Bi8S3 in R-3m, (01-15) surface by r2SCAN+rVV10 → E_surf 0.48 J/m2
Tl2HgSiSe4 in I-42m, (110) surface by DFT-r2SCAN → E_surf 0.14 J/m2
H3O6P2Rb(100) surface in P-1, no. 2 by r2SCAN+rVV10 → E_surf 0.37 J/m2
TiVW2(211) surface in Fm-3m, no. 225 by DFT-r2SCAN → E_surf 2.97 J/m2
Fe3GaLi4O8(100) surface in P-4m2, no. 115 by r2SCAN+U → E_surf 0.89 J/m2
AsS3Sb(013) surface in Pnma, no. 62 by r2SCAN+rVV10 → E_surf 0.27 J/m2
ordered GaSn0.5Ge0.5Se3(111) surface in Fdd2, no. 43 by r2SCAN+rVV10 (remark: perhaps lowered by a distortion) → E_surf 0.41 J/m2
ZnGaAsS in Pmn21, (122) surface by r2SCAN+rVV10 → E_surf 0.76 J/m2
Hg4S6Si(100) surface in Cc, no. 9 by DFT-r2SCAN (remark: perhaps lowered by a distortion) → E_surf 0.31 J/m2
Al3BaSi(103) surface in I4mm, no. 107 by DFT-r2SCAN → E_surf 0.67 J/m2
Co2GeP in Pmn21, (120) surface, no spin by DFT-r2SCAN → E_surf 1.86 J/m2
Hf3V2Ga6 in Pmmn, (011) surface by DFT-r2SCAN → E_surf 1.76 J/m2
In7NdPt2(102) surface in I4/mmm, no. 139 by r2SCAN+rVV10 → E_surf 1.18 J/m2
Ca3Bi2O in Pbam, (120) surface by r2SCAN+rVV10 → E_surf 0.66 J/m2
chalcopyrite P2SiZn(110) surface in I-42d, no. 122 by DFT-r2SCAN → E_surf 0.97 J/m2
Heusler MnRh2Sn(110) surface by DFT-r2SCAN → E_surf 1.56 J/m2
Nb7Zr(11-20) surface in R-3m, no. 166 by DFT-r2SCAN → E_surf 2.08 J/m2
OZn2Zr4(001) surface in C2/m, no. 12 by DFT-r2SCAN → E_surf 1.81 J/m2
hexagonal Li3P in P63/mmc, (10-10) surface by DFT-r2SCAN → E_surf 0.55 J/m2
B4Mn2Ta(015) surface in Immm, no. 71 by DFT-r2SCAN → E_surf 2.70 J/m2
GdNi3(01-12) surface in R-3m, no. 166 by DFT-r2SCAN → E_surf 1.77 J/m2
AlB2BiO6(111) surface in C2, no. 5 by DFT-r2SCAN → E_surf 0.86 J/m2
IrLa2Mn3Si4(001) surface in P-4m2, no. 115 by DFT-r2SCAN → E_surf 1.48 J/m2
Fe4Ni15Rh(001) surface in P4/mmm, no. 123 by DFT-r2SCAN → E_surf 2.40 J/m2